Calculated properties

Task: estimate the DFT (PBEsol) result for F diffusion along the Ru(0001)/Ti-terminated TiN(111) coincidence interface (matched at 16:13 surface cells, rotated by 13.9°, TiN strained by 0.3% and 0.3%) (remark: the same calculation in r2SCAN missed its lab check; an idealized interface).
Answer: energy barrier for migration along [2-1-10] of the pair formed by F on a Ru site and a Ru vacancy 3.06 eV, energy barrier for migration along [01-10] of the pair formed by F on a Ru site and a Ru vacancy 3.06 eV, activation energy for migration of interstitial F along [2-1-10] 1.92 eV and activation energy for migration of interstitial F along [01-10] 1.92 eV